DFT results

P21/c Hf0.75Zr0.25O2 with 12.5% of the cations replaced by Y, charge-balanced by O vacancies at 3.12% site concentration, stress-free, Hf21Zr7Y4O62 SQS supercell, one configuration
functional: HSE06 on r²SCAN+rVV10 geometries
remark: not checked against measurements
highest filled level relative to the polar Pca21 phase's (aligned at the anions): -0.02 eV
lowest empty level relative to the polar Pca21 phase's (aligned at the anions): -0.27 eV

Ba,W:HfO2, orthorhombic Pbcn, 3.12% Ba + 3.12% W on cation sites, stress-free, Hf30BaWO64 SQS supercell, one configuration
functional: HSE06 on r²SCAN+rVV10 geometries
remark: not checked against measurements
highest filled level relative to the polar Pca21 phase's (aligned at the anions): -0.40 eV
lowest empty level relative to the polar Pca21 phase's (aligned at the anions): 0.32 eV

tetragonal (P42/nmc) Hf0.5Zr0.5O2 co-doped with 6.25 at.% Ga and 6.25 at.% P (cation basis), stress-free, Hf14Zr14Ga2P2O64 SQS supercell, one configuration
functional: HSE06 on r²SCAN+rVV10 geometries
remark: not checked against measurements; the tetragonal cell is distorted, and is tetragonal only on average
highest filled level relative to the polar Pca21 phase's (aligned at the anions): -0.19 eV
lowest empty level relative to the polar Pca21 phase's (aligned at the anions): 0.15 eV

antipolar orthorhombic (Pbca) HfO2 with Sc on 9.38% of the cation sites and P on 9.38% of the cation sites, stress-free, one quasi-random Hf26Sc3P3O64 cell
functional: HSE06 on r²SCAN+rVV10 geometries
remark: not checked against measurements
highest filled level relative to the polar Pca21 phase's (aligned at the anions): -0.07 eV
lowest empty level relative to the polar Pca21 phase's (aligned at the anions): -0.18 eV

tetragonal (P42/nmc) Hf0.5Zr0.5O2 co-doped with 3.12 at.% Al and 3.12 at.% P (cation basis), stress-free, Hf15Zr15AlPO64 SQS supercell, one configuration
functional: HSE06 on r²SCAN+rVV10 geometries
remark: not checked against measurements; the tetragonal cell is distorted, and is tetragonal only on average
highest filled level relative to the polar Pca21 phase's (aligned at the anions): -0.13 eV
lowest empty level relative to the polar Pca21 phase's (aligned at the anions): 0.16 eV

monoclinic (P21/c) ZrO2 with Sc on 12.5% of the cation sites and Mo on 6.25% of the cation sites, stress-free, one quasi-random Zr26Sc4Mo2O64 cell
functional: HSE06 on r²SCAN+rVV10 geometries
remark: not checked against measurements
highest filled level relative to the polar Pca21 phase's (aligned at the anions): 0.00 eV
lowest empty level relative to the polar Pca21 phase's (aligned at the anions): -0.03 eV

C-doped monoclinic Hf0.5Zr0.5O2 (P21/c) with C on 1.56% of anion sites and charge-compensating vacancies on 1.56% of O sites, stress-free, Hf16Zr16CO62 SQS supercell, one configuration
functional: HSE06 on r²SCAN+rVV10 geometries
remark: not checked against measurements
highest filled level relative to the polar Pca21 phase's (aligned at the anions): -0.03 eV
lowest empty level relative to the polar Pca21 phase's (aligned at the anions): -0.04 eV

P42/nmc Al:ZrO2 (6.25% Al on the cation sublattice, 1.56% compensating V_O on the O sublattice, dopants filling adjacent (010) cation planes in sequence, indexed in the polar-phase cell), unstrained Zr30Al2O63 supercell
functional: HSE06 on r²SCAN+rVV10 geometries
remark: not checked against measurements
highest filled level relative to the polar Pca21 phase's (aligned at the anions): -0.06 eV
lowest empty level relative to the polar Pca21 phase's (aligned at the anions): 0.29 eV

centrosymmetric orthorhombic (Pbcn) HfO2 with Tb dopants on 6.25% of the metal sites and dopant-compensating vacancies on 1.56% of the O sites, stress-free, Hf30Tb2O63 SQS supercell, one configuration
functional: HSE06 on r²SCAN+rVV10 geometries
remark: not checked against measurements; 4f levels left out
highest filled level relative to the polar Pca21 phase's (aligned at the anions): -0.28 eV
lowest empty level relative to the polar Pca21 phase's (aligned at the anions): -0.20 eV

antipolar o-ZrO2 (Pbca) with 6.25% of cation sites occupied by Y and 3.12% by W, stress-free, Zr29Y2WO64 SQS supercell, one configuration
functional: HSE06 on r²SCAN+rVV10 geometries
remark: not checked against measurements
highest filled level relative to the polar Pca21 phase's (aligned at the anions): -0.13 eV
lowest empty level relative to the polar Pca21 phase's (aligned at the anions): -0.07 eV

P21/c HfO2 with 6.25% of the cations replaced by Pr, charge-balanced by O vacancies at 1.56% site concentration, stress-free, Hf30Pr2O63 SQS supercell, one configuration
functional: HSE06 on r²SCAN+rVV10 geometries
remark: not checked against measurements; 4f levels left out
highest filled level relative to the polar Pca21 phase's (aligned at the anions): 0.00 eV
lowest empty level relative to the polar Pca21 phase's (aligned at the anions): 0.11 eV

(Sc, W) co-doped monoclinic ZrO2 (P21/c) with 12.5% Sc and 6.25% W on the cation sites, stress-free, Zr26Sc4W2O64 SQS supercell, one configuration
functional: HSE06 on r²SCAN+rVV10 geometries
remark: not checked against measurements
highest filled level relative to the polar Pca21 phase's (aligned at the anions): -0.01 eV
lowest empty level relative to the polar Pca21 phase's (aligned at the anions): 0.08 eV

tetragonal (P42/nmc) Hf0.5Zr0.5O2 co-doped with 9.38 at.% Ga and 9.38 at.% V (cation basis), stress-free, Hf13Zr13Ga3V3O64 SQS supercell, one configuration
functional: HSE06 on r²SCAN+rVV10 geometries
remark: not checked against measurements; the tetragonal cell is distorted, and is tetragonal only on average
highest filled level relative to the polar Pca21 phase's (aligned at the anions): -0.05 eV
lowest empty level relative to the polar Pca21 phase's (aligned at the anions): 0.40 eV

(Y, V) co-doped monoclinic ZrO2 (P21/c) with 3.12% Y and 3.12% V on the cation sites, stress-free, Zr30YVO64 SQS supercell, one configuration
functional: HSE06 on r²SCAN+rVV10 geometries
remark: not checked against measurements
highest filled level relative to the polar Pca21 phase's (aligned at the anions): 0.03 eV
lowest empty level relative to the polar Pca21 phase's (aligned at the anions): -0.03 eV

antipolar o-HfO2 (Pbca) with 6.25% of cation sites occupied by Ba and 12.5% by Nb, stress-free, Hf26Nb4Ba2O64 SQS supercell, one configuration
functional: HSE06 on r²SCAN+rVV10 geometries
remark: not checked against measurements
highest filled level relative to the polar Pca21 phase's (aligned at the anions): 0.01 eV
lowest empty level relative to the polar Pca21 phase's (aligned at the anions): -0.07 eV

tetragonal (P42/nmc) HfO2 co-doped with 3.12 at.% La and 3.12 at.% P (cation basis), stress-free, Hf30LaPO64 SQS supercell, one configuration
functional: HSE06 on r²SCAN+rVV10 geometries
remark: not checked against measurements; the tetragonal cell is distorted, and is tetragonal only on average
highest filled level relative to the polar Pca21 phase's (aligned at the anions): -0.27 eV
lowest empty level relative to the polar Pca21 phase's (aligned at the anions): 0.19 eV